Simulation summary

* Pt₂Mg in I4₁/amd, Mg_Pt[0] (next to 4 Mg and 8 Pt), 24-site supercell, μ_Mg at the Mg-rich limit: MACE-MPA-0 (machine-learned potential) defect formation energy -1.7 eV
* TaHf₂S₄Se₂ in P3m1, Ta_Hf[0] (next to 6 S), 36 atoms per supercell, pure elements as reference: r²SCAN (remark: doubtful: it includes the strain energy of another functional's geometry) defect formation energy 2.2 eV
* Ti2TaSn in P4/mmm, neutral Ti vacancy, 32-atom cell, from the pure elements: GGA-PBEsol defect formation energy 2.8 eV
* MoTa₂ in P3̄m1, Cᵢ[0], 36-site supercell, μ_Ta at the Ta-rich limit: HSE (remark: doubtful: it includes the strain energy of another functional's geometry) defect formation energy -0.9 eV
* Zn₃Mg₃S₂Te₄ in Cm, Te_Zn[0] (site 2 of 3), 36 atoms per supercell, pure elements as reference: HSE defect formation energy 3.0 eV
* B₄N₃P in Amm2, P_B[0] (next to 2 N), 64 atoms per supercell, pure elements as reference: r²SCAN defect formation energy 6.4 eV
* PrCsS₂ in P6₃/mmc, V_Cs[0], 32 atoms per supercell, pure elements as reference: GGA-PBEsol defect formation energy 1.8 eV
* Hg₆BeTe₇ in R3, V_Te[0] (site 2 of 3), 28 atoms per supercell, pure elements as reference: r²SCAN (remark: doubtful: it includes the strain energy of another functional's geometry) defect formation energy 1.8 eV